First-principles data

Ga2 Y1 Zn6 in No. 123 was studied in BEEF-vdW, where its electronic DOS in a window of about ±0.4 eV centered on the Fermi energy equals 0.254 states/eV per atom. The (0001) surface of hcp Co in P63/mmc (9.9 Å film) was studied in HSE06 (remark: doubtful: the cells may be in different spin or electronic states, so their differences needn't come from the stated change), where its electronic DOS in a window of about ±0.2 eV centered on the Fermi energy equals 0.275 states/eV per atom, its DOS spin polarization near EF equals -29.99 % and its largest atomic spin magnetic moment equals 2.052 μ_B. Mg2STe in R3m was studied in HSE06, where its E_f equals -1.24 eV atom⁻¹. The (010) surface of CdHgSeTe in Pmc21 (7.7 Å film) was studied in PBEsol, where its ionisation energy equals 5.01 eV. A neutral Zr-on-Mg antisite (Zr_Mg) in Mg4 Zr5 in No. 139 (27 atoms/cell) was studied in PBEsol, where its electronic DOS in a window of about ±0.4 eV centered on the Fermi energy equals 1.011 states/eV per atom. Within PBEsol+D3, a sheet of zinc metastannate in No. 160 (1-layer) is found to have a WF of 5.61 eV. A (110) slab of Au1 Ti1 Zr2 in No. 123 (film thickness 8.8 Å) was studied in LDA, where its electronic DOS in a window of about ±0.2 eV centered on the Fermi energy equals 1.296 states/eV per atom. Within PBEsol, a Co substitutional on Ni (Co_Ni) (13-fold site) in N1 Ni8 in No. 225 (1 out of 32) is found to have an electronic DOS in a window of about ±0.4 eV centered on the Fermi energy of 1.486 states/eV per atom, a DOS spin polarization near EF of -35.19 %, a total spin magnetic moment of the cell of 10.68 μ_B and a largest atomic spin magnetic moment of 1.236 μ_B. A (110) slab of Bi2 Mg1 Ni2 Zr1 in No. 122 (film thickness 4.4 Å) was studied in r2SCAN, where its CBM depth below vacuum equals 3.57 eV. Within MACE-MPA-0 (machine-learned potential), Ag5 Al10 Cd1 in No. 8 (dopants far apart) (remark: doubtful: the cells may differ in a second way, such as a distortion that only some of them made, so their differences needn't come from the stated change) is found to have a pair interaction energy E_int (negative values indicate attraction) of -0.024 eV. Within r2SCAN, a (010) slab of Hf2 Se3 in No. 11 (film thickness 7.3 Å) is found to have a WF of 4.55 eV. Within HSE06, In1 N6 Sc3 Y2 in No. 6 is found to have a theoretical maximum gap around the Fermi energy of 1.473 eV and a theoretical energy separation between the highest filled and lowest empty states of 1.473 eV.